Computed values

Calculations on Ca substituting for Sn in Ti2Sn in P63/mmc (1 in 12) with r2SCAN+SOC (remark: doubtful: the average over energy may be far from the value at the Fermi level itself, and can even change the other way) yield a N(E) within ~0.4 eV of EF of 0.875 states/eV per atom.